harmonic transition-state theory on optB88-vdW//rev-vdW-DF2 gives the reaction Ru(PhEt)(chd)* → Ru(cyclo[CH2CHCHCHCHCH])(PhEt)* + H* on Ru(0001) precovered with 10.1 H per nm² (1.59 nm² cell, PhEt: ethylbenzene, chd: 1,3-cyclohexadiene) (remark: the same calculation in rev-vdW-DF2 missed its lab check on clean surfaces' barriers; the search may have missed a lower arrangement of the layer; may be too fast, as any rise to the separated fragments isn't counted) a log10 of the forward rate coefficient in s⁻¹ at 200 °C of 3.1, a log10 of the forward rate coefficient in s⁻¹ at 300 °C of 4.8 and a log10 of the forward rate coefficient in s⁻¹ at 400 °C of 6.0.
harmonic transition-state theory on rev-vdW-DF2 predicts that the reaction SiOC(CH3)(CHC(CH3)(O))* → acac* + Si* on Mo(110) (acac: acetylacetonate) (remark: this method missed its lab check on barriers; the saddle has no imaginary mode on a rigid slab) has a log10 of the forward rate coefficient in s⁻¹ at 200 °C of 13.0, a log10 of the forward rate coefficient in s⁻¹ at 300 °C of 13.0, a log10 of the forward rate coefficient in s⁻¹ at 400 °C of 13.0 and a log₁₀(k_−1/s⁻¹), reverse step, per site with θ = 1 for each reacting adsorbate, T = 300 °C of 4.7.